First-principles data

formula & space group & system & functional & remark & result \\
\hline
clean β-Si$_3$N$_4$(10$\bar{1}$0) slab & - & Cl atom (bonded to Si of the surface; one of 2 alike) of reacted SiCl4 (split into Cl2Si (on N) and 2 × Cl (on Si)), adsorbate coverage of 0.76 per nm² & r2SCAN on r2SCAN+rVV10 geometries & other products may be lower & ground-state Bader charge of Cl -0.76 e; Bader charge of Cl with the core hole (hole charge included) 0.03 e; ΔN$_{Bader}$ of the adsorbate (core-hole state minus ground state, overestimates charge transfer) 0.20; highest minus lowest initial-state Cl 2p3/2 core-level shift (CLS) among like atoms 0.16 eV \\
clean Cu(111) surface & - & Cl atom (in Cl4W; bonded to W, and to 2 Cu of the surface) of the adsorbed product of the step WCl5 → WCl4* + Cl*, adsorbate coverage of 1.14 per nm² & r2SCAN on r2SCAN+rVV10 geometries & may be in another magnetic state; the product may have lower forms & ground-state Bader charge of Cl -0.56 e; Bader charge of Cl with the core hole (hole charge included) -0.04 e; ΔN$_{Bader}$ of the adsorbate (core-hole state minus ground state, overestimates charge transfer) 0.75 \\
bare AlN (10$\bar{1}$0) substrate & - & Cl atom (bonded to Ta) of intact adsorbed TaCl5, adsorbate coverage of 1.08 per nm² & r2SCAN on r2SCAN+rVV10 geometries & partly dissociated, with a bond stretched by over 18%; at best metastable, as a reacted form is lower & ground-state Bader charge of Cl -0.53 e; Bader charge of Cl with the core hole (hole charge included) 0.10 e; ΔN$_{Bader}$ of the adsorbate (core-hole state minus ground state, overestimates charge transfer) 0.37 \\
TaSi$_2$ & P6$_2$22 & Cl interstitial, alternative low-energy site, Cl coordinated by 5 Si and 2 Ta, 0.87 Å from the nearest ideal Si position, with host Si displaced off-lattice & r²SCAN & - & partial charge on chlorine from Bader analysis -1.02 e; Bader atomic volume of chlorine 14.7 Å3 \\
Ta$_2$O$_5$ (amorphous, 4.7 surface OH per nm²) & - & Cl atom (in ClH2Si; bonded to Si; accepting an H bond from O) of reacted SiH2Cl2 (split into ClH2Si (on O) and Cl (on Ta)), adsorbate coverage of 0.79 per nm² & r2SCAN on r2SCAN+rVV10 geometries & one small patch, and a learned potential made the glass; the surface is metastable, as it has a lower form; other products may be lower & ground-state Bader charge of Cl -0.76 e; Bader charge of Cl with the core hole (hole charge included) 0.02 e; ΔN$_{Bader}$ of the adsorbate (core-hole state minus ground state, overestimates charge transfer) 0.16 \\
(111)-oriented TiN with one NH on every N site of the next growth layer & - & Cl atom (bonded to B; accepting 2 H bonds from N; one of 3 alike) of intact adsorbed BCl3, adsorbate coverage of 1.08 per nm² & r2SCAN on r2SCAN+rVV10 geometries & an idealized termination & ground-state Bader charge of Cl -0.71 e; Bader charge of Cl with the core hole (hole charge included) -0.01 e; ΔN$_{Bader}$ of the adsorbate (core-hole state minus ground state, overestimates charge transfer) 0.30; highest minus lowest initial-state Cl 2p3/2 core-level shift (CLS) among like atoms 0.15 eV \\
Ir(111), with a quarter layer of O in fcc hollows (2×2) & - & Cl atom (bonded to W, and to Ir of the surface; Cl-W 2.82 Å, Cl-surface Ir 2.34 Å) of intact adsorbed WOCl4, coverage 0.98 per nm² & r2SCAN on r2SCAN+rVV10 geometries & partly dissociated, with a bond stretched by over 18%; at best metastable, as a reacted form is lower; a bond of the surface opens & ground-state Bader charge of Cl -0.44 e; Bader charge of Cl with the core hole (hole charge included) 0.03 e; ΔN$_{Bader}$ of the adsorbate (core-hole state minus ground state, overestimates charge transfer) 0.61 \\
HfO$_2$(001) (monoclinic, clean surface) & - & Cl atom (bonded to Si, and to 2 Hf of the surface; one of 2 alike) of intact adsorbed Si2Cl6, adsorbate coverage of 0.95 per nm² & r2SCAN on r2SCAN+rVV10 geometries & the surface is metastable, as it has a lower form; at best metastable, as a reacted form is lower & ground-state Bader charge of Cl -0.71 e; Bader charge of Cl with the core hole (hole charge included) -0.04 e; ΔN$_{Bader}$ of the adsorbate (core-hole state minus ground state, overestimates charge transfer) 0.20; highest minus lowest initial-state Cl 2p3/2 core-level shift (CLS) among like atoms 0.28 eV \\
hydroxylated (0001) surface of hexagonal La$_2$O$_3$ with 10.0 OH groups per nm² & - & Cl atom (bonded to 2 La of the surface; accepting 3 H bonds from O) of reacted SiMe3Cl (split into C3H9Si (on O) and Cl (on La)), adsorbate coverage of 0.83 per nm² & r2SCAN on r2SCAN+rVV10 geometries & one of several forms of this termination; the surface is metastable, as it has a lower form; other products may be lower & ground-state Bader charge of Cl -0.81 e \\
AlTiN$_2$ & I4$_1$/amd & Cl trapped at a vacancy of N, Cl, neighbours: 3×Al, 3×Ti, 2×N & r²SCAN & - & partial charge on chlorine from Bader analysis -1.04 e; Bader atomic volume of chlorine 15.4 Å3 \\
bare β-Ga2O3(010) & - & Cl atom (in Cl3Hf; bonded to Hf, and to Ga of the surface; one of 2 alike) of reacted HfCl4 (split into Cl3Hf (on Ga and O) and Cl (on Ga)), coverage 0.73 per nm² & r2SCAN on r2SCAN+rVV10 geometries & the surface is metastable, as it has a lower form; other products may be lower & ground-state Bader charge of Cl -0.61 e; Bader charge of Cl with the core hole (hole charge included) 0.07 e; ΔN$_{Bader}$ of the adsorbate (core-hole state minus ground state, overestimates charge transfer) 0.29 \\
clean Co(0001) surface & - & Cl atom (bonded to Ti, and to 2 Co of the surface; one of 2 alike) of intact adsorbed TiCl4, adsorbate coverage of 1.19 per nm² & r2SCAN on r2SCAN+rVV10 geometries & - & ground-state Bader charge of Cl -0.60 e; Bader charge of Cl with the core hole (hole charge included) -0.06 e; ΔN$_{Bader}$ of the adsorbate (core-hole state minus ground state, overestimates charge transfer) 0.61; highest minus lowest initial-state Cl 2p3/2 core-level shift (CLS) among like atoms 0.05 eV \\
bare MgO (100) substrate & - & Cl atom (bonded to Si, and to Mg of the surface; Cl-Si 2.29 Å, Cl-surface Mg 2.49 Å; one of 2 alike) of intact adsorbed SiHCl3, adsorbate coverage of 0.71 per nm² & r2SCAN on r2SCAN+rVV10 geometries & a bond of the surface opens & ground-state Bader charge of Cl -0.80 e; Bader charge of Cl with the core hole (hole charge included) -0.02 e; ΔN$_{Bader}$ of the adsorbate (core-hole state minus ground state, overestimates charge transfer) 0.13 \\
WC & P$\bar{6}$m2 & Cl trapped at a vacancy of C, Cl coordination: 6 W + 8 C & r²SCAN & - & partial charge on chlorine from Bader analysis -0.88 e; Bader atomic volume of chlorine 12.0 Å3 \\
α-cristobalite SiO$_2$ (101) with silanol number α$_{OH}$ = 4.9 nm⁻² (single silanols) & - & Cl atom (bonded to Ga; accepting 2 H bonds from O) of intact adsorbed GaMe2Cl, adsorbate coverage of 0.61 per nm² & r2SCAN on r2SCAN+rVV10 geometries & - & ground-state Bader charge of Cl -0.68 e; Bader charge of Cl with the core hole (hole charge included) 0.06 e; ΔN$_{Bader}$ of the adsorbate (core-hole state minus ground state, overestimates charge transfer) 0.11 \\
clean Ru(0001) surface & - & Cl atom (in Cl4W; bonded to W) of reacted WCl6 (split into Cl4W (on Ru) and 2 × Cl (on Ru)), adsorbate coverage of 0.99 per nm² & r2SCAN on r2SCAN+rVV10 geometries & other products may be lower & ground-state Bader charge of Cl -0.51 e; Bader charge of Cl with the core hole (hole charge included) 0.02 e; ΔN$_{Bader}$ of the adsorbate (core-hole state minus ground state, overestimates charge transfer) 0.89 \\